PtAg2 (P2/m), (100) surface, 20.8 Å film
functional: EAM (force field)
surface energy: 1.1 J/m2

HfTaGe (P4/nmm), (001) surface, 14.8 Å film
functional: optB88-vdW
remark: doubtful: it includes the strain energy of another functional's geometry
surface energy: 2.3 J/m2

CoAgAl$_2$ (I$\bar{4}$m2), (100)-oriented surface, 11.0 Å thick layer
functional: DFT-HSE06
remark: doubtful: it includes the strain energy of another functional's geometry
surface energy: 1.5 J/m2

LaAuO (P4/nmm), (101)-oriented surface, 14.1 Å thick layer
functional: AM05
remark: doubtful: it includes the strain energy of another functional's geometry
surface energy: 0.7 J/m2